Calculated properties

Crystal & Symmetry & observed & Functional & Result \\
\hline
ZrIr2 & Cmmm & - & r²SCAN & density 16.25 g/cm³; average nearest-neighbor distance ⟨d$_{NN}$⟩ 2.759 Å; lattice parameter a 3.991 Å; length of lattice vector b 12.42 Å; c lattice constant 3.923 Å; mean Zr-site bond distance (CN = 12) 2.870 Å \\
rhombohedral Ir$_4$SeS$_3$F$_4$ & R3m & - & HSE06+D3 & density 8.606 g/cm³; average nearest-neighbor distance ⟨d$_{NN}$⟩ 2.257 Å; lattice parameter a 6.729 Å; c lattice constant 15.06 Å; mean separation ⟨d⟩ between sulfur and its 3 closest neighbors 2.243 Å; mean separation ⟨d⟩ between selenium and its 3 closest neighbors 2.356 Å \\
tetragonal Ba$_2$RbSbO & P4/mmm & - & r²SCAN & density 5.155 g/cm³; average nearest-neighbor distance ⟨d$_{NN}$⟩ 2.941 Å; lattice parameter a 5.432 Å; c lattice constant 5.435 Å; mean Rb-site bond distance (CN = 2) 2.718 Å \\
Mg2PbSiP4 & I-4 & - & r²SCAN & density 3.592 g/cm³; average nearest-neighbor distance ⟨d$_{NN}$⟩ 2.373 Å; lattice parameter a 5.826 Å; c lattice constant 11.11 Å; mean P-site bond distance (CN = 4) 2.491 Å \\
trigonal RbCsSF$_6$ & P3m1 & - & r²SCAN & density 3.901 g/cm³; average nearest-neighbor distance ⟨d$_{NN}$⟩ 2.101 Å; lattice parameter a 6.247 Å; c lattice constant 4.591 Å; mean S-site bond distance (CN = 6) 1.863 Å \\
Mg4MoTeO10 & Amm2 & - & HSE & density 4.174 g/cm³; average nearest-neighbor distance ⟨d$_{NN}$⟩ 1.917 Å; lattice parameter a 9.896 Å; length of lattice vector b 3.832 Å; c lattice constant 10.09 Å; mean separation ⟨d⟩ between tellurium and its 6 closest neighbors 1.915 Å \\
rhombohedral gallium telluride Ga$_2$Te$_3$ & R$\bar{3}$m & Ga2Te3 (sphalerite, F-43m): density 5.75 g/cm³ & r²SCAN+rVV10 & density 6.527 g/cm³; average nearest-neighbor distance ⟨d$_{NN}$⟩ 2.774 Å; lattice parameter a 4.052 Å; c lattice constant 28.03 Å; mean Ga-site bond distance (CN = 6) 2.851 Å \\
YSc3Hf4Ag4 & Cm & - & r²SCAN & density 8.898 g/cm³; average nearest-neighbor distance ⟨d$_{NN}$⟩ 2.993 Å; lattice parameter a 6.520 Å; length of lattice vector b 9.914 Å; c lattice constant 8.074 Å; conventional unit-cell parameter β 101.7 deg \\
Ga3Al2Sb5 & I-4m2 & - & r²SCAN & density 4.975 g/cm³; average nearest-neighbor distance ⟨d$_{NN}$⟩ 2.662 Å; lattice parameter a 4.355 Å; c lattice constant 30.69 Å; mean Sb-site bond distance (CN = 4) 2.664 Å \\
tetragonal indium aluminum antimonide In$_5$AlSb$_6$ & P$\bar{4}$m2 & - & r²SCAN & density 5.395 g/cm³; average nearest-neighbor distance ⟨d$_{NN}$⟩ 2.800 Å; lattice parameter a 4.591 Å; c lattice constant 19.45 Å; mean Sb-site bond distance (CN = 4) 2.811 Å \\
tetragonal calcium aluminum carbide Ca$_2$AlC$_4$ & I4/mmm & - & r²SCAN & density 2.599 g/cm³; average nearest-neighbor distance ⟨d$_{NN}$⟩ 2.138 Å; lattice parameter a 3.962 Å; c lattice constant 12.63 Å; d$_{avg}$ (C site to first-shell neighbours) 1.982 Å \\
monoclinic ordered ZrS$_{0.5}$Se$_{0.5}$Te & Pm & - & r²SCAN+D3(BJ) & density 5.502 g/cm³; average nearest-neighbor distance ⟨d$_{NN}$⟩ 2.695 Å; lattice parameter a 6.432 Å; length of lattice vector b 3.858 Å; c lattice constant 6.674 Å; conventional unit-cell parameter β 90.15 deg \\